[r2SCAN meta-GGA] CuAu-ordered CuInSe₂, +2% equibiaxial strain in (001): out-of-plane strain normal to (001) = -2.646 %
[MACE-MPA-0+D3(BJ) (machine-learned potential)] B2 N1 P1 in Cmm2, under an applied pressure of 3 GPa (remark: doubtful: it relaxed to a cell whose proportions differ from the given one's by over 8%): average volume per atom = 10.7 Å³ per atom
[SCAN] As2 Ta1 in I4/mmm: density of states N(E) averaged over approximately E_F ± 0.2 eV = 0.416 states/eV per atom, mean carrier speed at the Fermi energy = 9.405 10⁵ m/s
[Vashishta (force field)] 3C-SiC in F4̄3m, +3% equibiaxial strain in (110): E_strained − E_unstrained = 24.57 meV per atom, direction-averaged in-plane stress σ_ip (positive for tension) = 12.12 GPa